According to PBE0, the nitrogen-nitrogen pair (N_{O}–N_{O}) in monoclinic hafnium oxide (remark: N_O–N_O(+6) may not be converged) has a transition level ε(4+/6+) measured from the VBM of 0.76 eV.